| Crystal | Symmetry | System | Method | Result |
|---|---|---|---|---|
| monoclinic aluminum niobate | - | under biaxial strain of -2% in the (001) plane | DFT-HSE06 | computed band gap 5.17 eV |
| V4Au2CN | P-3m1 | - | DFT-HSE06 | formation energy -0.58 eV/atom |
| Cs2K2OIBr | I4mm | - | DFT-HSE06 | computed band gap 2.55 eV |
| LiMgGaO3 | Imm2 | - | PET-OMat-S (machine-learned potential) | lowest optical phonon at the zone centre (negative if imaginary) 206.1 cm⁻¹; mean lattice thermal conductivity at 300 K 10.17 W/(m K); mean lattice thermal conductivity at 300 K with a single isotope of each element 10.25 W/(m K) |